* isolated P⁰–Rb⁰ atom pair, lowest unrestricted SCF solution located: scalar-relativistic MP2 (remark: unlike r2SCAN's) 2M_S at R = 2.2 Å 0.00
* isolated Ba⁰–La⁰ atom pair, lowest unrestricted SCF solution located: scalar-relativistic MP2 (remark: unlike r2SCAN's) 2M_S at R = 1.4 Å 1, 2M_S at R = 1.6 Å 3, 2M_S at R = 2.4 Å 1, 2M_S at R = 2.6 Å 1, 2M_S at R = 2.8 Å 1
* isolated Ni⁰–Ni⁰ atom pair, lowest unrestricted SCF solution located: scalar-relativistic MP2 (remark: less sure, as one determinant describes the pair poorly; unlike r2SCAN's) 2M_S at R = 1.6 Å 0.00
* an isolated pair of neutral Si and Ca atoms, lowest electronic state found, spin-unrestricted: scalar-relativistic r2SCAN 2M_S at R = 0.15 Å 2, 2M_S at R = 0.2 Å 2, 2M_S at R = 0.25 Å 2, 2M_S at R = 0.3 Å 2, 2M_S at R = 0.35 Å 0.00, 2M_S at R = 0.4 Å 0.00
* isolated Na⁰–As⁰ atom pair, lowest unrestricted SCF solution located: scalar-relativistic r2SCAN 2M_S at R = 0.5 Å 0.00, 2M_S at R = 0.7 Å 0.00, 2M_S at R = 0.8 Å 0.00, 2M_S at R = 0.9 Å 0.00, 2M_S at R = 1 Å 0.00, 2M_S at R = 1.1 Å 0.00
* an isolated pair of neutral Mg and Xe atoms, lowest electronic state found, spin-unrestricted: scalar-relativistic r2SCAN 2M_S at R = 2 Å 0.00, 2M_S at R = 2.2 Å 0.00, 2M_S at R = 2.4 Å 0.00, 2M_S at R = 2.6 Å 0.00, 2M_S at R = 2.8 Å 0.00, 2M_S at R = 3 Å 0.00
* isolated Mo⁰–Lu⁰ atom pair, lowest unrestricted SCF solution located: scalar-relativistic Hartree-Fock (remark: unlike r2SCAN's) 2M_S at R = 1.6 Å 3, 2M_S at R = 2.2 Å 5
* isolated K⁰–K⁰ atom pair, lowest unrestricted SCF solution located: scalar-relativistic r2SCAN 2M_S at R = 2.6 Å 0.00, 2M_S at R = 2.8 Å 0.00, 2M_S at R = 3 Å 0.00, 2M_S at R = 3.25 Å 0.00
* an isolated pair of neutral Be and Ti atoms, lowest electronic state found, spin-unrestricted: scalar-relativistic r2SCAN 2M_S at R = 0.07 Å 4, 2M_S at R = 0.1 Å 2, 2M_S at R = 0.125 Å 2, 2M_S at R = 0.15 Å 2, 2M_S at R = 0.2 Å 2, 2M_S at R = 0.25 Å 2
* isolated Mg⁰–Mg⁰ atom pair, lowest unrestricted SCF solution located: scalar-relativistic LDA (remark: unlike r2SCAN's) 2M_S at R = 2 Å 0.00
* isolated Mg⁰–Sc⁰ atom pair, lowest unrestricted SCF solution located: scalar-relativistic PBE0 (remark: unlike r2SCAN's) 2M_S at R = 1.8 Å 3, 2M_S at R = 2 Å 3
* isolated Mo⁰–Tl⁰ atom pair, lowest unrestricted SCF solution located: scalar-relativistic r2SCAN 2M_S at R = 2.6 Å 5
* an isolated pair of neutral Be and Na atoms, lowest electronic state found, spin-unrestricted: scalar-relativistic LDA (remark: unlike r2SCAN's) 2M_S at R = 0.125 Å 1, 2M_S at R = 0.15 Å 1
* isolated Rh⁰–Hf⁰ atom pair, lowest unrestricted SCF solution located: scalar-relativistic Hartree-Fock (remark: unlike r2SCAN's) 2M_S at R = 0.4 Å 3, 2M_S at R = 0.9 Å 3, 2M_S at R = 1 Å 3
* isolated Rh⁰–Os⁰ atom pair, lowest unrestricted SCF solution located: scalar-relativistic r2SCAN 2M_S at R = 1.1 Å 1, 2M_S at R = 1.2 Å 1, 2M_S at R = 1.3 Å 1, 2M_S at R = 1.4 Å 1, 2M_S at R = 1.5 Å 1, 2M_S at R = 1.6 Å 1
* isolated S⁰–I⁰ atom pair, lowest unrestricted SCF solution located: scalar-relativistic CCSD(T) (remark: unlike r2SCAN's) 2M_S at R = 0.9 Å 1